The band of the Si-Ge stretch of GeH3 bonded to Si (mixed with the motion of the slab's own bonds; one mode per cell) at the reacting site after the step GeH4(g) → GeH3* + H* (at two neighbouring top atoms (bare Si and bare Si)) on otherwise hydrogen-terminated Si(111) surface (in-plane cell area of 1.2 nm²) was studied in DFT (PBEsol) (remark: not checked against measurements; the product may have lower forms; less sure, as it couples to atoms that were held; rough, from few k-points), where its infrared intensity (per cell, summed over both in-plane directions) equals 0.0 km/mol.
The band of the Si-O stretch of OH bonded to Si (mixed with the bend of OH bonded to Si; motion of the slab's own bonds; one mode per cell) on amorphous SiO2 with 2.1 OSiMe3/nm² and 2.1 OH/nm² (in-plane cell area of 1.5 nm²) was studied in DFT (PBEsol) (remark: not checked against measurements; one small patch, and a learned potential made the glass; rough, from few k-points), where its infrared intensity (per cell, summed over both in-plane directions) equals 750 km/mol.
Within DFT (PBEsol), the band of the O-H stretch of hydrogen-bonded OH bonded to two Al (2 modes per cell) at the reacting site before the step O-H* + MoCl5 → O-MoCl4* + HCl on hydroxylated α-Al2O3(0001), with 15.3 bridging OH per nm² (1.4 nm² cell) (remark: not checked against measurements) is found to have an infrared intensity (per cell, field normal to the surface) of 0.4 km/mol.
Within DFT (PBEsol), the band of the bend of NH bonded to two Si (the 3rd highest in wavenumber of 3 such; one mode per cell) at the reacting site after the step N-H* + SiMe3Cl → N-SiMe2Cl* + CH4 on β-Si3N4(0001) surface terminated with 6.0 NH2 and 6.0 NH per nm² (in-plane cell area of 1.5 nm²) (remark: not checked against measurements; the product may have lower forms; rough, from few k-points) is found to have an infrared intensity (per cell, summed over both in-plane directions) of 96 km/mol.
Within r²SCAN+rVV10, the band of the bend of OH bonded to two Hf (the higher in wavenumber of 2 such; one mode per cell) at the reacting site before the step Mo(CO)6 → Mo(CO)5* + CO on hydroxylated m-HfO2(-111) with 2.3 terminal and 2.3 bridging OH groups per nm² (in-plane cell area of 1.3 nm²) (remark: not checked against measurements) is found to have an infrared intensity (per cell, field normal to the surface) of 0.4 km/mol.